DFT results

According to HSE06, InRbPo₂ [No. 140] has a theoretical band gap of 1.4 eV.